[r²SCAN] IrPdGa2 [#225]: formation energy = -0.46 eV/atom
[r²SCAN] AgVB2O6 [Cmc21]: net magnetic moment = 0.00 μB/atom
[r²SCAN] BaO [P63/mmc]: shear modulus = 15 GPa, Young's modulus = 41 GPa; vs experiment: BaO (rock salt, Fm-3m): shear modulus = 36.7 GPa (280 K, adiabatic, Hill average of single-crystal constants, ultrasonic pulse)
[r2SCAN+rVV10] Ni2GeSe [#51]: formation energy = -0.22 eV/atom
[r²SCAN] Th3Co3Sn4 [#220]: formation energy = -0.40 eV/atom
[HSE06 with spin-orbit coupling] ordered LiTa0.5Nb0.5O2 [#38]: calculated band gap = 2.37 eV
[r²SCAN] Ni4TiGeRe4Te2O28 [#149]: shear modulus = 35 GPa, Young's modulus = 85 GPa
[r2SCAN+rVV10] digallium pentatelluride (121) surface [#87]: surface energy = 0.38 J/m2
[r2SCAN+U] Cd2V2O7 [I41md], (301) surface (remark: may be polar): surface energy = 0.92 J/m2
[r²SCAN] ordered Sr0.2Ca0.8O [#87]: density-of-states mass of the electrons = 1.20 mₑ, density-of-states mass of the holes = 5.07 mₑ, electrons' least distance to the next band, among the states near their edge = 0.80 eV, electron mass in the lightest direction = 0.53 mₑ, electron mass in the heaviest direction = 0.59 mₑ, distance from the electrons' edge to the other spin's = 0.00 eV
[HSE] MnGaO3 [#12]: largest atomic moment = 3.35 μB, magnetisation = 0.00 T, lead of parallel spins over the best other order = -34 meV per magnetic atom
[r²SCAN] KNaBa4C12H7 [#156]: shear modulus = 48 GPa, Young's modulus = 116 GPa
[r2SCAN+U] Y7AlW8O32 [#42]: bulk modulus = 159 GPa
[r²SCAN] Hf2RePt [Fm-3m], interstitial O: binding energy of one added O atom = 2.38 eV, volume that one added O atom takes up = 5.9 Å³, change of the cell's net moment with one O atom added = 0.00 μB
[r2SCAN+rVV10] ordered PdTe1.5S0.5 [#4]: calculated least direct gap = 0.57 eV, calculated band gap with spin-orbit coupling = 0.15 eV
[r²SCAN] dihafnium silicide [#140]: bulk modulus = 148 GPa
[r²SCAN] CrRh2Te4 [C2/m]: volume = 23.4 Å³/atom
[r2SCAN+rVV10] ordered RbSe0.25S0.75 [#157]: formation energy = -1.10 eV/atom
[r²SCAN] ordered In0.8Al0.2N [#20]: volume = 14.4 Å³/atom
[HSE] ordered Hg0.5Cd0.5Te0.5Se0.5 [#24]: calculated band gap = 0.64 eV
[r2SCAN+rVV10] Cu9Sn6Sb2 [#164]: bulk modulus = 93 GPa
[r2SCAN+rVV10] Ga2AlP3HCl [#12]: volume = 20.1 Å³/atom
[r²SCAN] ZnSc3InGa4TiO15 [#12]: electronic permittivity by r2SCAN = 4.03
[r2SCAN+rVV10] Ta3MoS8 [Ama2] (remark: the magnetic order is undecided): largest atomic moment = 0.29 μB, magnetisation = 0.00 T, size of the spin polarisation at Fermi level = 0.00 %, lead of parallel spins over the best other order = -1 meV per magnetic atom
[HSE] corundum-type vanadium sesquioxide [#167]: formation energy = -2.77 eV/atom; vs experiment: formation enthalpy = -1229 kJ/mol (corundum)
[r²SCAN] HgF2·H2O [#14]: net magnetic moment = 0.00 μB/atom
[r²SCAN] Au3Zn2Al [#164]: formation energy = -0.26 eV/atom
[r²SCAN] CaPtIn2 [#63]: formation energy = -0.82 eV/atom
[GGA-PBEsol] Na9O3(PO4) [#115], (112) face (remark: perhaps lowered by a distortion): surface energy = 0.03 J/m2
[GGA-PBEsol] Ti6PdAu [#200]: mean linear thermal expansion at 300 K in the full quasi-harmonic approximation by PBEsol = 9.9 10⁻⁶/K, share of the positive part of the expansion at 300 K that modes with a negative Grüneisen parameter cancel, by PBEsol = 0.00 %
[r2SCAN+rVV10] In2Te2S [Imm2], (130) surface: ionization energy = 5.94 eV
[r²SCAN] Co2SiP [#11]: net magnetic moment = 0.00 μB/atom